Computed values

CuMn2O4 (I41/amd); r²SCAN+U; largest atomic moment: 3.33 μB; magnetisation: 1.10 T; size of the spin polarisation at Fermi level: 100 %; lead of parallel spins over the best other order: 63.5 meV per magnetic atom